HfZrO$_4$ (Cmmm), La atom occupying a Zr lattice site by DD-RSH-CAM → distance of the La atom from the lattice site, charge +1 0.39 angstrom